Simulation summary

α-As2Se3, Ti at an interstitial site, μ_i = μ_i(pure element) for every species
functional: rev-vdW-DF2 with HSE06 band edges
remark: a lower state may be missing; not checked against measurements
formation energy for E_F in the middle of the band gap: -0.96 eV
stable charge state q at midgap E_F: 0.00 e

4H-SiC, As dopant on a Si site, substitutional 2a site bonded to 4 C, mean bond length at the site 1.88 Å, atoms exchanged with the pure elemental phases
functional: r2SCAN with HSE06 band edges
remark: not checked against measurements
formation energy for E_F in the middle of the band gap: 2.31 eV
stable charge state q at midgap E_F: 1 e

ZnInGaO4 (space group R3m), Sr dopant on a Ga site, μ_i = μ_i(pure element) for every species
functional: r2SCAN with HSE06 band edges
remark: not converged with the cell's size; not checked against measurements
formation energy for E_F in the middle of the band gap: 1.25 eV
stable charge state q at midgap E_F: -1 e

zinc-blende BP, Cl dopant on a P site, μ_i = μ_i(pure element) for every species
functional: rev-vdW-DF2 with HSE06 band edges
remark: not checked against measurements
formation energy for E_F in the middle of the band gap: 4.31 eV
stable charge state q at midgap E_F: 1 e

ferroelectric LiTaO3 (space group R3c), H dopant on an O site, μ_i = μ_i(pure element) for every species
functional: DFT-HSE06
remark: not checked against measurements
formation energy for E_F in the middle of the band gap: 3.27 eV
stable charge state q at midgap E_F: 1 e
charge-state +1 formation energy (E_F at the VB maximum): 0.53 eV
charge-state 0 formation energy (E_F at the VB maximum): 5.52 eV

hexagonal BN, In dopant on a B site, μ_i = μ_i(pure element) for every species
functional: DFT-HSE06
remark: not checked against measurements
formation energy for E_F in the middle of the band gap: 7.48 eV
stable charge state q at midgap E_F: 0.00 e
charge-state +1 formation energy (E_F at the VB maximum): 6.92 eV
charge-state 0 formation energy (E_F at the VB maximum): 7.48 eV
charge-state -2 formation energy (E_F at the VB maximum): 15.63 eV

In4AsP3 (space group P-43m), C at an interstitial site, atomically ordered alloy, each species in equilibrium with its pure elemental phase
functional: rev-vdW-DF2 with HSE06 band edges
remark: a lower state may be missing; not checked against measurements
formation energy for E_F in the middle of the band gap: 4.34 eV
stable charge state q at midgap E_F: 1 e

diamond cubic Si (space group Fd-3m), substitutional Sb atom, μ_i = μ_i(pure element) for every species
functional: rev-vdW-DF2 with HSE06 band edges
remark: not checked against measurements
formation energy for E_F in the middle of the band gap: 0.85 eV
stable charge state q at midgap E_F: 1 e

alpha-Al2O3, C at an interstitial site, μ_i = μ_i(pure element) for every species
functional: DFT-HSE06
remark: a lower state may be missing; not checked against measurements
formation energy for E_F in the middle of the band gap: 8.07 eV
stable charge state q at midgap E_F: 2 e
charge-state +4 formation energy (E_F at the VB maximum): -6.68 eV
charge-state +2 formation energy (E_F at the VB maximum): -0.04 eV
charge-state 0 formation energy (E_F at the VB maximum): 9.19 eV
charge-state -1 formation energy (E_F at the VB maximum): 14.06 eV

tetragonal ZrO2, Co at an interstitial site, dopant-favourable growth limit, μ_Co − μ_Co(elemental) = 0 eV
functional: r2SCAN with HSE06 band edges
remark: a lower state may be missing; not checked against measurements
formation energy for E_F in the middle of the band gap: 2.05 eV

tetragonal BaTiO3 (space group P4mm), Mg at an interstitial site, μ_i = μ_i(pure element) for every species
functional: r2SCAN with HSE06 band edges
remark: the perfect host is probably unstable at 0 K; a lower state may be missing; not checked against measurements
formation energy for E_F in the middle of the band gap: -0.78 eV
stable charge state q at midgap E_F: 2 e

anatase (TiO2), Si dopant on an O site, μ_i = μ_i(pure element) for every species
functional: r2SCAN with HSE06 band edges
remark: an unsure finite-size correction; not checked against measurements
formation energy for E_F in the middle of the band gap: -5.23 eV
stable charge state q at midgap E_F: 6 e

HfO2 (space group Pca21), Er dopant on a Hf site, μ_i = μ_i(pure element) for every species
functional: rev-vdW-DF2 with HSE06 band edges
remark: the guest's 4f shell is frozen; not checked against measurements
formation energy for E_F in the middle of the band gap: 0.56 eV
stable charge state q at midgap E_F: -1 e

HfZrO4 (space group Cmmm), H at an interstitial site, μ_i = μ_i(pure element) for every species
functional: DFT-HSE06
remark: a lower state may be missing; not checked against measurements
formation energy for E_F in the middle of the band gap: -0.17 eV
stable charge state q at midgap E_F: 1 e
charge-state +1 formation energy (E_F at the VB maximum): -2.83 eV
charge-state -1 formation energy (E_F at the VB maximum): 5.48 eV

2H-MoSe2 (space group P63/mmc), Ru dopant on a Mo site, μ_i = μ_i(pure element) for every species
functional: DFT-HSE06
remark: a hybrid suits this metal reservoir poorly; not checked against measurements
formation energy for E_F in the middle of the band gap: 2.04 eV
stable charge state q at midgap E_F: 0.00 e
charge-state +1 formation energy (E_F at the VB maximum): 1.59 eV
charge-state 0 formation energy (E_F at the VB maximum): 2.04 eV
charge-state -1 formation energy (E_F at the VB maximum): 3.20 eV

alpha-Ge, substitutional Te atom, μ_i = μ_i(pure element) for every species
functional: rev-vdW-DF2 with HSE06 band edges
remark: an unsure finite-size correction; not checked against measurements
formation energy for E_F in the middle of the band gap: 1.80 eV
stable charge state q at midgap E_F: 2 e

zinc-blende GaSb (space group F-43m), Sn dopant on a Ga site, μ_i = μ_i(pure element) for every species
functional: r2SCAN+rVV10 with HSE06 band edges
remark: an unsure finite-size correction; not checked against measurements
formation energy for E_F in the middle of the band gap: 0.78 eV
stable charge state q at midgap E_F: 1 e

zinc-blende GaAs, Zr dopant on a Ga site, μ_i = μ_i(pure element) for every species
functional: rev-vdW-DF2 with HSE06 band edges
remark: not checked against measurements
formation energy for E_F in the middle of the band gap: 0.77 eV
stable charge state q at midgap E_F: 1 e

ZnTe (space group F-43m), Cr dopant on a Zn site, μ_i = μ_i(pure element) for every species
functional: DFT-HSE06
remark: a hybrid suits this metal reservoir poorly; not checked against measurements
formation energy for E_F in the middle of the band gap: 0.88 eV
stable charge state q at midgap E_F: 0.00 e
charge-state +1 formation energy (E_F at the VB maximum): 0.80 eV
charge-state 0 formation energy (E_F at the VB maximum): 0.88 eV
charge-state -1 formation energy (E_F at the VB maximum): 2.16 eV

2H-MoS2 (space group P63/mmc), N dopant on a S site, μ_i = μ_i(pure element) for every species
functional: rev-vdW-DF2 with HSE06 band edges
remark: not checked against measurements
formation energy for E_F in the middle of the band gap: 1.49 eV
stable charge state q at midgap E_F: -1 e

cristobalite-like GeSe2 (space group I-42d), Fe dopant on a Ge site, μ_i = μ_i(pure element) for every species
functional: r2SCAN+rVV10 with HSE06 band edges
remark: not checked against measurements
formation energy for E_F in the middle of the band gap: 0.50 eV
stable charge state q at midgap E_F: -1 e

Si2CN4 (space group Aea2), In dopant on a Si site, μ_i = μ_i(pure element) for every species
functional: rev-vdW-DF2 with HSE06 band edges
remark: not converged with the cell's size; not checked against measurements
formation energy for E_F in the middle of the band gap: 3.52 eV
stable charge state q at midgap E_F: -1 e

zinc-blende AlP (space group F-43m), Si dopant on a P site, μ_i = μ_i(pure element) for every species
functional: rev-vdW-DF2 with HSE06 band edges
remark: not checked against measurements
formation energy for E_F in the middle of the band gap: 2.56 eV
stable charge state q at midgap E_F: -1 e

alpha-GeTe (space group R3m), Zn dopant on a Ge site, μ_i = μ_i(pure element) for every species
functional: r2SCAN+rVV10 with HSE06 band edges
remark: not checked against measurements
formation energy for E_F in the middle of the band gap: -0.39 eV
stable charge state q at midgap E_F: 0.00 e